DFT results

compound, space group, system, theory, remark, defect formation energy [eV]
B11 TiCu, -, "neutral Cu vacancy (V_{Cu}), titanium-rich, 32 atoms/cell", MACE-MPA-0 (machine-learned potential), -, 0.99
In2Ga2PAs3, R3m, "neutral H interstitial, 32-atom cell, from the pure elements", DFT (PBEsol), -, 1.36
GeSi2, Pm, "neutral Si vacancy (site 6 of 8), 24-atom cell, Si-rich", DFT-LDA, doubtful: it includes the strain energy of another functional's geometry, 2.71
hexagonal ordered Ge1.5Si1.5N4, P-6, "neutral interstitial Li (Li_{i}), 28-atom supercell, elemental reference states", MACE-MPA-0 (machine-learned potential), -, -0.92
trigonal MgCdZnO3, P3m1, "neutral O vacancy (V_{O}) (next to 3 Mg and 1 Zn), 36-atom supercell, elemental reference states", SevenNet-0 (machine-learned potential), -, 5.57
trigonal ordered Sc0.5Al0.5N, P3m1, "neutral N vacancy (V_{N}) (site 7 of 8), 48-atom supercell, elemental reference states", DFT (PBE), -, 4.02
Ga2AlAs3, P3m1, "neutral As vacancy (next to 4 Ga), 24-atom cell, from the pure elements", DFT (PBE), -, 2.90
rhombohedral ordered In0.5Ga0.5S, R3m, "neutral Ga antisite on the In site (Ga_{In}), 28-atom supercell, elemental reference states", DFT-LDA, doubtful: it includes the strain energy of another functional's geometry, -0.32
Nb2AlC MAX phase, P63/mmc, "neutral Al-on-C antisite, 32-atom cell, from the pure elements", DFT (PBEsol), -, 6.04
monoclinic ordered Pt2Ge0.5Si0.5, C2/m, "neutral Pt antisite on the Si site (Pt_{Si}), 24-atom supercell, elemental reference states", DFT (PBEsol), -, 3.72
trigonal AuCu2I3, P3m1, "neutral Cu vacancy (V_{Cu}) (site 2 of 4), 36-atom supercell, elemental reference states", DFT-LDA, doubtful: it includes the strain energy of another functional's geometry, -0.15
WMo7N8, Cm, "neutral Mo vacancy (site 3 of 5), 32-atom cell, from the pure elements", DFT (PBE), -, 0.80
orthorhombic LaAlRu, Imma, "neutral Ru vacancy (V_{Ru}), +2.25% biaxial epitaxial strain on (001) (ordered-phase indexing), 24-atom simulation cell, elemental phases as reference", revPBE, doubtful: it includes the strain energy of another functional's geometry, 0.96
monoclinic AuAg3Cu8Sn4, Cm, "neutral Au antisite on the Ag site (Au_{Ag}) (next to 2 Ag, 1 Au, 5 Cu and 4 Sn), 32-atom supercell, elemental reference states", PET-OMAD-S (machine-learned potential), -, -0.17
monoclinic ordered Si2.5Ge0.5N4, Pm, "neutral N vacancy (V_{N}) (site 7 of 8), 42-atom supercell, elemental reference states", DFT (PBE), -, 5.40
SiGe, R-3m, "neutral Ge-on-Si antisite, 64-atom cell, Si-rich", DFT (PBEsol), -, -0.02
orthorhombic ordered Hf0.5Zr0.5O2, Cmmm, "neutral Zr vacancy (V_{Zr}), 24-atom supercell, elemental reference states", PET-OMat-S (machine-learned potential), -, 16.61
rhombohedral In5Al2P7, R3m, "neutral interstitial Cu (Cu_{i}), 42-atom supercell, elemental reference states", r2SCAN+D3(BJ)-ATM, doubtful: it includes the strain energy of another functional's geometry, 2.01
Ru3Rh, P-6m2, "neutral Rh-on-Ru antisite (next to 12 Ru), 36-atom cell, Ru-rich", DFT (PBE), -, 0.18
TaWSe4, P-6m2, "neutral W vacancy, 24-atom cell, from the pure elements", PET-OMAD-S (machine-learned potential), doubtful: it includes the strain energy of another functional's geometry, 4.48
Zn2SSe, P-4m2, "neutral Se-on-S antisite, under +3% of biaxial strain in the (001) plane, 32-atom cell, from the pure elements", PET-OMat-S (machine-learned potential), -, 0.14
hexagonal ordered W0.25Mo0.75Se2, P-6m2, "neutral W antisite on the Mo site (W_{Mo}) (site 1 of 2), 48-atom supercell, elemental reference states", r2SCAN+D3(BJ)-ATM, -, 0.39
tetragonal IrCoCuAl3, P4mm, "neutral Cu vacancy (V_{Cu}), 24-atom supercell, elemental reference states", DFT-LDA, doubtful: it includes the strain energy of another functional's geometry, 0.72
monoclinic cobaltous chloride (CoCl2), C2/m, "neutral Cl vacancy (V_{Cl}), cobalt-rich, 36 atoms/cell", rVV10, -, 1.20
tetragonal ordered Mg0.5Cd0.5Se, I-42d, "neutral Mg antisite on the Cd site (Mg_{Cd}), 32-atom supercell, elemental reference states", DFT (PBEsol), -, -1.31
trigonal Zr3CN2, P-3m1, "neutral N vacancy (V_{N}), 24-atom supercell, elemental reference states", DFT (PBE), doubtful: it includes the strain energy of another functional's geometry, 3.16
LaIrGe3, I4mm, "neutral La vacancy, 25-atom cell, from the pure elements", RPBE, doubtful: it includes the strain energy of another functional's geometry, 3.75
nickel thiogallate (NiGa2S4), -, "neutral S vacancy (V_{S}) (3-fold site) in a sheet, 28-atom supercell, elemental reference states", r2SCAN meta-GGA, doubtful: it includes the strain energy of another functional's geometry, 3.41
rhombohedral NbMoAl10, R-3, "neutral Mo antisite on the Al site (Mo_{Al}) (next to 9 Al and 3 Nb), 48-atom supercell, elemental reference states", r2SCAN meta-GGA, -, 0.22
Ba3HfSn2O9, P4/mmm, "neutral H interstitial, 30-atom cell, from the pure elements", r2SCAN meta-GGA, -, 2.14
monoclinic MoPAs, Cm, "neutral Mo antisite on the As site (Mo_{As}) (6-fold site), 36-atom supercell, elemental reference states", DFT (PBEsol), -, 2.04
tetragonal RhPb2, I4/mcm, "neutral Pb antisite on the Rh site (Pb_{Rh}), rhodium-rich, 24 atoms/cell", r2SCAN meta-GGA, doubtful: it includes the strain energy of another functional's geometry, 1.54